DFT results

bare m-HfO$_{2}$($\bar{1}$11) with adsorbed BH$_{3}$, coverage 0.76 × 10¹⁴ cm⁻², molecular state by r²SCAN+rVV10 (remark: not checked against measurements) → E(adsorbate/surface) − E(surface) − ½E(B$_{2}$H$_{6}$) -1.32 eV
perovskite-type CaTiO$_{3}$ in which yttrium replaces 4 of the calcium atoms and aluminum replaces 4 of the titanium atoms in 8 formula units, one quasirandom arrangement, vanishing stress tensor, sp. gr. P1, pseudocubic directions labeled so that a ≤ b ≤ c by LDA (remark: the same calculation in r2SCAN+rVV10 missed its lab check; the perovskite cell's tilts and polarity may come from its cation order; the cell is polar, so this may be a frozen ferroelectric's response) → a-axis soft-mode frequency 201 cm^-1, frequency of the soft mode polarized along b 189 cm^-1, soft-mode frequency along the c axis 182 cm^-1, proportion of the ionic dielectric response along a arising from the soft phonon 0.31, b-axis soft-mode contribution normalized to the b-axis ionic dielectric constant 0.11, relative weight of the soft mode in the phonon part of the permittivity (E ∥ c) 0.12
Ru self-diffusion along the Σ7 (0001) twist grain boundary in hcp Ru by r2SCAN (remark: this method missed its lab check) → E$_{a}$ along [3$\bar{1}$$\bar{2}$0], with any defect formation energy included 3.46 eV, E$_{a}$ along [$\bar{1}$5$\bar{4}$0], with any defect formation energy included 3.46 eV, change in diffusion activation energy from bulk to boundary (direction of lowest activation energy) -1.81 eV
a bilayer of α-In2Se3 (fourfold side up) on α-In2Se3 (fourfold side down) in AbBcA BcAaB stacking, sites lettered from the bottom, anions in capitals by r²SCAN+rVV10 (remark: not checked against measurements) → calculated band gap 1.02 eV
Ir (space group Fm$\bar{3}$m), freestanding 1.11 nm thick membrane with (111) surface orientation, made, 5 layers of atoms, upper face decorated with ordered fluorine adatoms at an areal density of 7.8 nm⁻² by r2SCAN (remark: not checked against measurements) → [E(slab + n F) − E(slab) − (n/2) E(F$_{2}$)]/n without ZPE -2.49 eV
gaseous PO2, name: phosphorus dioxide by ωB97M-V//ωB97X-D3(BJ) → ΔE$_{relax}$ (cation, neutral geometry → cation geometry) -0.89 eV, energy change of the anion on relaxation from the neutral geometry -0.33 eV
amorphous SiO2 with 4.1 OH per nm², loss peak (mostly the O-H stretch of OH bonded to Si) in the infrared difference spectrum (after less before, reacting groups only, field normal to the surface, 20 cm-1 line width) of the step O-H* + Hf(NEtMe)4 → O-Hf(NEtMe)3* + HNEtMe, 1.5 nm² cell by r²SCAN+rVV10 (remark: not checked against measurements; one small patch, and a learned potential made the glass; the product may have lower forms) → IR intensity loss per cell (equivalent single line of the same peak height) 60 km/mol
He–B pair (neutral atoms, isolated), spin treatment: unrestricted, state: lowest found by scalar-relativistic r²SCAN → ⟨S^2⟩ at 0.05 Å separation 3.76, ⟨S^2⟩ at 0.07 Å separation 3.76, ⟨S^2⟩ at 0.1 Å separation 3.76, ⟨S^2⟩ at 0.125 Å separation 0.76, ⟨S^2⟩ at 0.15 Å separation 0.76, ⟨S^2⟩ at 0.2 Å separation 0.76
the aqueous cleavage of the Si-O bond of SiF2-O in the ring SiF2O(SiH2O)3 (a cluster model of SiO2) by water, 3 further explicit waters, in pure water, associative path by PBE0-D3(BJ)/SMD//B3LYP-D4 (remark: this method missed its lab check) → ΔG‡ at 25 °C (maximum rise in G from the reactants or any prior minimum) 47.3 kJ/mol, log10 of the Eyring rate constant per bond (s⁻¹) in pure water at 25 °C 4.5
amorphous In-Ga oxide (In:Ga = 3:1), O atom (bonded to 2 In and 1 Ga at 1.79 to 2.12 Å), defect-free, quenched sample 2 by r²SCAN with semicore states (remark: such values missed their lab check; a learned potential made the glass) → ¹⁷O QCC (C_Q) 4.58 MHz
atomic F adsorbed on Si-terminated hexagonal MoSi2(10-11) by detailed balance with unit sticking on rev-vdW-DF2 (remark: this method missed its lab check on binding energies) → log10(k$_{d}$/s⁻¹) for desorption at 200 °C -39.4, log10(k$_{d}$/s⁻¹) for desorption at 300 °C -30.0, log10(k$_{d}$/s⁻¹) for desorption at 400 °C -23.4
gas-phase protolysis Mo(CH2CHCH2)Cp(CO)2 + HCOOH → Mo(CH2CHCH2)(HCOO)(CO)2 + CpH by PW6B95-D3(BJ)//ωB97X-D3(BJ) (remark: the same calculation in ωB97M-V missed its lab check on activation energies; part of the path wasn't followed, so the barrier may be higher) → ΔH‡ (298 K, singlet path, vs. separated reactants) 149.5 kJ/mol
gas-phase reaction Mn(MeCp)(CO)3 + H2O → Mn(OH)(CO)3 + MeCpH by r²SCAN-D4//PBE0-D3(BJ) (remark: not checked against measurements) → enthalpy change of the reaction at 298 K 196.0 kJ/mol
amorphous multicomponent oxide with In, Ga and Zn cations in a mole ratio of 1:3:2, O atom (neighbours Ga at 1.88 Å (which has 4 O), Ga at 1.91 Å (4 O), Zn at 2.00 Å (5 O), In at 2.30 Å (5 O)), quenched structure 3, no defects, broadening of 1 eV, energy axis shifted so the ZnO peak matches experiment by r²SCAN with a full core hole (remark: such values missed their lab check; a learned potential made the glass) → leading-edge position of the O K-edge XAS at σ$_{abs}$ = 0.25 Mb 532.93 eV, O K-edge absorption centroid position in the 528–548 eV window 538.81 eV, O K-edge XAS peak position (1st of 3 peaks) 534.8 eV, energy of the 2nd of 3 peaks in the O K-edge XANES 537.3 eV, O K-edge absorption peak energy (3rd of 3 peaks) 546.8 eV
an O vacancy in amorphous Ga2O3, 180-atom sample no. 1 by DD-PBE0 + transition-state theory with r²SCAN prefactors (remark: a learned potential made the glass; not checked against measurements; the highest saddle's energy is only estimated) → E$_{a}$ from an Arrhenius fit of the defect diffusivity over 100–400 °C, charge state +2 2.01 eV, log10 of the diffusion pre-exponential factor D$_{0}$ in cm²/s, charge state +2, 100 to 400 °C -0.8
amorphous multicomponent oxide with In, Ga and Zn cations in a mole ratio of 3:1:1, O atom (bonded to 2 In, 1 Ga and 1 Zn; 2.83 Å from the defect) at an O vacancy holding one H (charge +1; as H on metal; the missing O was bonded to 3 In; nearest metals In at 2.1 Å, In at 2.1 Å, In at 2.1 Å, Ga at 3.5 Å and In at 3.8 Å) by r2SCAN (remark: such values missed their lab check; a learned potential made the glass) → ¹⁷O QCC (C_Q) 2.50 MHz, quadrupolar asymmetry parameter η$_{Q}$ 0.37
N dopant at the O site of amorphous In-Zn-O with cation ratio In:Zn = 1:3, former O site (originally 3 × Zn at 1.95/1.99/2.04 Å, 1 × In at 2.08 Å), E$_{F}$ at CB edge, vs. 1/2 N$_{2}$ and 1/2 O$_{2}$ by HSE06 (remark: a learned potential made the glass; not checked against measurements, and a related check on crystals missed; one site in one model; may include the glass's own relaxation) → formation energy in charge state +1 5.07 eV, formation energy in charge state -1 4.04 eV
gaseous CH2Br2, name: dibromomethane by ωB97X-D3(BJ) → C partial atomic charge (Hirshfeld) -0.07 e, charge on each hydrogen atom by Hirshfeld partitioning 0.07 e, charge on each bromine atom by Hirshfeld partitioning -0.03 e
clean p(2×2)-reconstructed Si(100) surface with asymmetric dimers, band of the antisymmetric C-H stretch of CH3 bonded to N (the higher in wavenumber of 2 such; 2 modes per cell) at the reacting site after the step SiMe3(NMe2) → SiMe3* + NMe2*, supercell cross-section 1.2 nm² by PBEsol (remark: the product may have lower forms) → average interatomic distance in the bonds that stretch 1.105 Å
Cl at the Σ5 (210)[001] symmetric tilt grain boundary in fcc Cu, 1.17 solute atoms per nm² by RPBE (remark: the same calculation in r2SCAN missed its lab check) → segregation energy at the most stable site, relative to the most stable site in bulk Cu (negative = bound) -1.03 eV
amorphous-phase InGaZnO$_{4}$, Ga atom (bonded to 5 O; 3.82 Å from the defect) at an O vacancy (charge 0; the missing O was bonded to 3 In and 1 Zn; nearest metals Zn at 1.6 Å, In at 1.6 Å, In at 2.3 Å, In at 2.5 Å and Ga at 3.6 Å) by HSE06 on r²SCAN geometries (remark: such values missed their lab check; a learned potential made the glass; the sign means little, as η is near 1) → ⁷¹Ga quadrupole coupling C_Q (eQV_zz/h) 14.1 MHz
O–F pair (neutral atoms, isolated), lowest-energy electronic solution found, classical scattering integral over the repulsive part of the pair potential, energy as E$_{CM}$ by scalar-relativistic MP2 (remark: not checked against measurements; the basis may hold a barely bound electron too tightly) → diffusion cross-section Q⁽¹⁾ at E = 100 eV 1.32 Å², diffusion cross-section Q⁽¹⁾ at E = 300 eV 0.750 Å², diffusion cross-section Q⁽¹⁾ at E = 1000 eV 0.324 Å², diffusion cross-section Q⁽¹⁾ at E = 3000 eV 0.114 Å²
Ir adatom on free-standing 1H-WSe$_{2}$ monolayer with a W monovacancy by RPBE on r²SCAN+rVV10 geometries (remark: the same calculation in r2SCAN+rVV10 missed its lab check) → E$_{bind}$ at the most favourable binding site, free-atom reference, positive when bound 8.46 eV, E$_{TS}$ − E$_{free}$ atom for penetration through the sheet -4.29 eV, most favorable site energy, adatom on the perfect sheet as reference -6.62 eV, energy relative to an adatom on the pristine sheet at the transition state for passing through -2.44 eV
Mo(110) (clean surface), ordered monolayer of the alkyne C12H5F17 (R-C≡CH → RCC* + ½ H2, R = 1H,1H,2H,2H-perfluorodecyl), surface density 3.58 molecules per nm², 1 in each cell by optB88-vdW on rev-vdW-DF2 geometries (remark: this kind of calculation missed its lab check; such changes were mostly too negative; noisy by about 0.05 eV) → Φ$_{coated}$ − Φ$_{uncoated}$ 0.70 eV
bare TiSi$_{2}$ (C54) (001), reaction MoCl5 → MoCl4* + Cl* at a full inhibitor layer of trimethoxy(propyl)silane (bound by Si(nPr)(OMe)3 → SiC5H13O2* + CH3O*; 1.3 per nm²), less one molecule per cell,, simulation cell cross-section 1.57 nm² by optB88-vdW//r²SCAN+rVV10 (remark: not checked against measurements; the slab has a lower form) → energy change of reaction from isolated reactants to adsorbed products -7.77 eV
the reaction Ta((CH3)3CN)(N(CH3)2)3(NH)* → Ta((CH3)3CN)(HN(CH3)2)(N(CH3)2)2N* on N-terminated ε-TaN(10-11) by harmonic transition-state theory on RPBE//rev-vdW-DF2 → log10 k$_{fwd}$ (s⁻¹) at 200 °C -1.3, log10 k$_{fwd}$ (s⁻¹) at 300 °C 1.1, log10 k$_{fwd}$ (s⁻¹) at 400 °C 2.7, log10 of the reverse rate constant in s⁻¹ at 300 °C 0.5
gas-phase dissociative electron attachment e⁻ + HfBr(NMe2)3 → HfBr(NMe2)2 + NMe2⁻ by B2GP-PLYP-D3(BJ)//ωB97X-D3(BJ) (remark: not checked against measurements) → 0 K thermochemical threshold energy 3.87 eV
4H-SiC, O-P pair (OC–PSi), 4H polytype, charge +2, spin 1/2, on the hexagonal site of C and the quasi-cubic site of Si, about Cs symmetry, nucleus: Si with 4 C at 1.87 to 1.91 Å, 2.91 Å from the atom with the most spin by r²SCAN on HSE06 geometries (remark: the isotropic part lacks core polarization) → A$_{iso}$(²⁹Si) -35.3 MHz, ²⁹Si anisotropic hyperfine parameter b (with A∥ = a + 2b) -4.05 MHz
Ru(dmbd)(CO)2 adsorbed on Ru/Si-terminated CsCl-type RuSi(110), dmbd: 2,3-dimethylbutadiene by rev-vdW-DF2 → net charge of the adsorbed species by Bader analysis -0.38 e, ΔΦ (after minus before adsorption) at one adsorbate per 1.7 nm² -0.54 eV, upper end of the adsorbate's harmonic vibrational spectrum 3121 cm^-1
[Cd(C$_{2}$H$_{2}$N$_{3}$)(H$_{2}$O)$_{5}$]⁺ cation in water, octahedral, singlet, ligand bound by 1 ring N; ligand, in any protonation state: 1,2,4-triazole by ωB97M-V/SMD//B3LYP-D4 with no outer waters → HOMO energy level (E$_{HOMO}$) -9.530 eV, E$_{LUMO}$ (possibly a diffuse state) 0.382 eV, solvation free energy (continuum model) -381.6 kJ/mol, electric dipole moment with respect to the center of mass 17.19 D
the second transition state in the aqueous cleavage of the Ga-O bond of Ga(OH)2(H2O)-OIn(OH)2(H2O) (a cluster model of an oxide of In, Ga, Zn or Sn, such as IGZO or ITO) by HF with H3O⁺, 3 further explicit waters, etchant at 1 mol/L, its parts already together, a path on which the metal first binds the new group; at this point: H transfer by B3LYP-D4/C-PCM → Ga–O distance to the leaving group 2.173 Å, absolute value of the imaginary frequency 360 cm^-1
V–Te pair (neutral atoms, isolated), lowest state found, E$_{int}$/V$_{nn}$, with V$_{nn}$ the nuclear repulsion energy by scalar-relativistic r²SCAN (remark: not checked against measurements) → interatomic screening function at 0.7 Å separation 0.0254, interatomic screening function at 0.8 Å separation 0.0182, interatomic screening function at 0.9 Å separation 0.0135